First-principles data

Ni<sub>7</sub>GeO<sub>12</sub> (space group R3); r²SCAN+U; density 6.08 g/cm³; energy above competing phases 48 meV/atom
Tb2Pd2O7 (space group Fd-3m); hybrid DFT (HSE06); density 8.23 g/cm³; energy above competing phases -63 meV/atom
CuBeSi<sub>3</sub> (space group P3m1), without spin polarization; DFT (r2SCAN); density 3.29 g/cm³; cohesive energy 4.32 eV/atom; states at Fermi level 0.099 per eV per atom
KInTe<sub>2</sub> (space group I4/mcm); r²SCAN+rVV10; density 5.01 g/cm³; energy above competing phases -93 meV/atom; cohesive energy 3.03 eV/atom